Formula; Case; Method; Mean bond length from Sc to F [Å]; Mean bond length from Sc to hydroxide [Å]; Mean bond length from Sc to water [Å]; Number of hydrogen bonds donated to the outer waters; Number of hydrogen bonds accepted from the outer waters
[ScF2(OH)(H2O)3] (solvent: water); S = 0 state in an octahedral environment; B3LYP-D4/C-PCM with 12 explicit outer waters; 1.956; 2.019; 2.273; 7; 6